DFT results

According to r²SCAN, an O atom (bonded to 2 Ga and 2 Zn; 3.70 Å from the defect) at an O vacancy holding one H (charge +1; as H on metal; the missing O was bonded to 2 In, 1 Ga and 1 Zn; nearest metals Ga at 1.8 Å, Zn at 2.2 Å, In at 2.6 Å, In at 2.8 Å and Ga at 3.3 Å) in melt-quenched amorphous InGaZnO₄ (quench rate 270 K/ps) (remark: not checked against measurements; a learned potential made the glass; without the cell's charged background, about 0.2 eV higher per unit of positive charge; with the core hole its sign may differ) has an initial-state O 1s core-level binding energy shift relative to the O average in the defect-free film of 0.26 eV and an O 1s binding energy shift without final-state effects, relative to the same atom in the absence of the defect of -0.13 eV.